DFT results

- [Ru(H2O)6]^3+ + C2H2O2S^2- = [Ru(C2H2O2S)(H2O)4]^+ + 2 H2O (aqueous), ligand, in any protonation state: thioglycolate: ωB97M-V/SMD//B3LYP-D4 with 12 explicit outer waters (remark: this method missed its lab check; the method's mean absolute error on like measurements is 1.8 log units) binding constant expressed as log10 K at 25 °C 23.2, Δ_rG⦵(25 °C) -132.3 kJ/mol
- substitution of CH3S⁻ for H2O in aqueous [Ru(H2O)6]³⁺ to form [Ru(CH3S)(H2O)5]²⁺, ligand, in any protonation state: methanethiolate: ωB97M-V/SMD//B3LYP-D4 with 12 explicit outer waters (remark: this method missed its lab check; the method's mean absolute error on like measurements is 1.8 log units; a structure keeps a stray imaginary mode) binding constant expressed as log10 K at 25 °C 16.2, Δ_rG⦵(25 °C) -92.7 kJ/mol
- ligand exchange reaction [CoCl2(H2O)4]⁺ + Cl⁻ → [CoCl3(H2O)3] + H2O in water: ωB97M-V/SMD//B3LYP-D4 with no outer waters (remark: this method missed its lab check; the method's mean absolute error on like measurements is 8.1 log units; a closed shell was kept, though an open one is lower) binding constant expressed as log10 K at 25 °C 9.4, Δ_rG⦵(25 °C) -53.4 kJ/mol
- formation of [Ga(C2H8N2)2(H2O)2]³⁺ from [Ga(C2H8N2)(H2O)4]³⁺ and C2H8N2 in aqueous solution with release of 2 H2O, ligand, in any protonation state: ethylenediamine: ωB97M-V/C-PCM//B3LYP-D4 with no outer waters (remark: the same calculation in ωB97M-V/SMD missed its lab check) binding constant expressed as log10 K at 25 °C 20.9
- [Al(H2O)6]^3+ + C2O4^2- = [Al(C2O4)(H2O)4]^+ + 2 H2O (aqueous), ligand, in any protonation state: oxalate: LC-ωPBE-D3(BJ)/SMD//B3LYP-D4 with no outer waters (remark: the same calculation in ωB97M-V/SMD missed its lab check; the method's mean absolute error on like measurements is 8.8 log units) binding constant expressed as log10 K at 25 °C 24.0
- reaction [Ga(H2O)6]³⁺ + C3H4N2 ⇌ [Ga(C3H4N2)(H2O)5]³⁺ + H2O in aqueous solution, ligand, in any protonation state: pyrazole: r2SCAN-D4/SMD//B3LYP-D4 with 12 explicit outer waters (remark: the same calculation in ωB97M-V/SMD missed its lab check; the method's mean absolute error on like measurements is 1.9 log units) binding constant expressed as log10 K at 25 °C 1.8
- [Al(H2O)6]3+ + C6H5O3- = [Al(C6H5O3)(H2O)4]2+ + 2 H2O (aqueous), ligand, in any protonation state: maltolate: ωB97M-V/SMD//B3LYP-D4 with 12 explicit outer waters (remark: this method missed its lab check; the method's mean absolute error on like measurements is 1.8 log units) binding constant expressed as log10 K at 25 °C 12.6, Δ_rG⦵(25 °C) -71.7 kJ/mol
- ligand exchange reaction [Mg(H2O)6]²⁺ + NH3 → [Mg(NH3)(H2O)5]²⁺ + H2O in water: ωB97M-V/SMD//B3LYP-D4 with no outer waters (remark: this method missed its lab check; the method's mean absolute error on like measurements is 8.1 log units) binding constant expressed as log10 K at 25 °C 1.7, Δ_rG⦵(25 °C) -9.9 kJ/mol
- reaction [In(C6H4O2)(H2O)4]⁺ + C6H4O2²⁻ ⇌ [In(C6H4O2)2(H2O)2]⁻ + 2 H2O in aqueous solution, ligand, in any protonation state: catecholate: r2SCAN-D4/SMD//B3LYP-D4 with 12 explicit outer waters (remark: the same calculation in ωB97M-V/SMD missed its lab check; the method's mean absolute error on like measurements is 1.9 log units) binding constant expressed as log10 K at 25 °C 12.9
- complexation reaction [WCl5(H2O)] + Cl⁻ ⇌ [WCl6]⁻ + H2O in aqueous solution: PBE0-D3(BJ)/SMD//B3LYP-D4 with no outer waters (remark: the same calculation in ωB97M-V/SMD missed its lab check; the method's mean absolute error on like measurements is 8.8 log units; a structure keeps a stray imaginary mode) binding constant expressed as log10 K at 25 °C 11.8
- Cl⁻ coordination to aqueous [Pt(H2O)4]²⁺ forming [PtCl(H2O)3]⁺ and releasing H2O: DLPNO-CCSD(T)/CBS//B3LYP-D4 plus ωB97M-V/SMD solvation with no outer waters (remark: the same calculation in ωB97M-V/SMD missed its lab check; the method's mean absolute error on like measurements is 9.5 log units) binding constant expressed as log10 K at 25 °C 19.4
- the aqueous equilibrium [Cu(H2O)6]²⁺ + C2H7NO ⇌ [Cu(C2H7NO)(H2O)4]²⁺ + 2 H2O, ligand, in any protonation state: ethanolamine: r2SCAN-D4/SMD//B3LYP-D4 with no outer waters (remark: the same calculation in ωB97M-V/SMD missed its lab check; the method's mean absolute error on like measurements is 8.8 log units) binding constant expressed as log10 K at 25 °C 11.2
- [Al(H2O)6]3+ + C6H8N3O2- = [Al(C6H8N3O2)(H2O)3]2+ + 3 H2O (aqueous), ligand, in any protonation state: L-histidinate: ωB97M-V/SMD//B3LYP-D4 with 12 explicit outer waters plus a DLPNO-CCSD(T) correction found without them (remark: the same calculation in ωB97M-V/SMD missed its lab check; the method's mean absolute error on like measurements is 2.3 log units) binding constant expressed as log10 K at 25 °C 9.4
- reaction [Y(H2O)8]³⁺ + C2O4²⁻ ⇌ [Y(C2O4)(H2O)7]⁺ + H2O in aqueous solution, ligand, in any protonation state: oxalate: PBE0-D3(BJ)/SMD//B3LYP-D4 with no outer waters (remark: the same calculation in ωB97M-V/SMD missed its lab check; the method's mean absolute error on like measurements is 8.8 log units) binding constant expressed as log10 K at 25 °C 11.4
- the aqueous equilibrium [Ga(H2O)6]³⁺ + C4H4O5²⁻ ⇌ [Ga(C4H4O5)(H2O)3]⁺ + 3 H2O, ligand, in any protonation state: L-malate: r2SCAN-D4/SMD//B3LYP-D4 with no outer waters (remark: the same calculation in ωB97M-V/SMD missed its lab check; the method's mean absolute error on like measurements is 8.8 log units) binding constant expressed as log10 K at 25 °C 23.7
- the aqueous equilibrium [Zn(H2O)6]²⁺ + C5H8NO2⁻ ⇌ [Zn(C5H8NO2)(H2O)4]⁺ + 2 H2O, ligand, in any protonation state: L-prolinate: ωB97M-V/SMD//B3LYP-D4 with no outer waters (remark: this method missed its lab check; the method's mean absolute error on like measurements is 8.1 log units) binding constant expressed as log10 K at 25 °C 12.6, Δ_rG⦵(25 °C) -71.9 kJ/mol